{"compound": "YB₄ (yttrium tetraboride)", "space_group": "P4/mbm", "system": "Bi replacing Y (Bi_Y), 1 in 8", "method": "rev-vdW-DF2", "density of states within about 0.4 eV of the Fermi level [states/eV per atom]": 0.114}
{"compound": "Hf₂InN", "space_group": "P6₃/mmc", "system": "neutral Hf-on-In antisite (Hf_In), 32-atom cell", "method": "PBEsol", "density of states within about 0.4 eV of the Fermi level [states/eV per atom]": 0.434}